Computed values

Calculations on Sc$_{\mathrm{Sb}}$ in double perovskite Ba$_2$ScSbO$_6$ (in the growth that favours it most) with r2SCAN with HSE06 band edges yield a defect formation energy of the -1 charge state for E$_F$ at the valence band edge of 2.76 eV and a defect formation energy of the -2 charge state for E$_F$ at the valence band edge of 3.85 eV.
Calculations on the (211) surface of KO3 in I4/mcm (ending in O over 2 K) with r2SCAN yield a surface energy per unit area of 0.2 J m-2.